{"formula": "dissociation of adsorbed SiH2I2 into adsorbed SiHI2 and adsorbed H on the Si-terminated (011) surface of IrSi (b < a < c setting) precovered with 7.6 Si per nm²", "case": "slab area 1.57 × 10⁻¹⁴ cm² per cell", "xc": "rev-vdW-DF2", "r(Si···H) of the scissile bond in the transition structure [Å]": 1.58, "magnitude of the TS imaginary frequency with the slab atoms held fixed [cm-1]": 130, "q_Bader(ads) at the TS [e]": -0.17, "E_ZPE(TS) − E_ZPE(IS) [eV]": -0.06}
{"formula": "surface reaction SiH2Cl2_ad → SiHCl2_ad + H_ad on Si-terminated WSi2(112) (tetragonal phase) in the presence of 8.0 coadsorbed Cl per nm²", "case": "slab area 1.24 × 10⁻¹⁴ cm² per cell", "xc": "rev-vdW-DF2", "remark": "the layer has a lower arrangement that the search missed; the surface itself rearranges; counts from the reactant's rearranged layer; the top may be too high, as its layer is in a higher form than the reactant's; may include a further rebuilding of the surface", "r(Si···H) of the scissile bond in the transition structure [Å]": 1.85, "magnitude of the TS imaginary frequency with the slab atoms held fixed [cm-1]": 136, "q_Bader(ads) at the TS [e]": -0.32, "E_ZPE(TS) − E_ZPE(IS) [eV]": -0.05}
{"formula": "the reaction SiH3CH3* → SiH2CH3* + H* on Si-terminated NbSi2(10-12) precovered with 7.8 CH3 per nm²", "case": "1.53 nm² cell", "xc": "rev-vdW-DF2", "remark": "the barrier may be far too high, as the path may not begin at the reactant's lowest pose; the surface itself rearranges; the layer rearranges into a higher form than its reference, and a lower one may exist; may include a further rebuilding of the surface", "r(Si···H) of the scissile bond in the transition structure [Å]": 2.13, "magnitude of the TS imaginary frequency with the slab atoms held fixed [cm-1]": 292, "q_Bader(ads) at the TS [e]": -0.65, "E_ZPE(TS) − E_ZPE(IS) [eV]": -0.06}
{"formula": "transfer of one hydrogen atom from SiHCl3* to the surface, leaving SiCl3*, on CoSi(100) (Co/Si-terminated, 3.4 preadsorbed CO/nm²)", "case": "slab area 1.17 × 10⁻¹⁴ cm² per cell", "xc": "rev-vdW-DF2", "remark": "an earlier saddle may be higher", "r(Si···H) of the scissile bond in the transition structure [Å]": 3.14, "magnitude of the TS imaginary frequency with the slab atoms held fixed [cm-1]": 24, "q_Bader(ads) at the TS [e]": -0.55, "E_ZPE(TS) − E_ZPE(IS) [eV]": -0.04}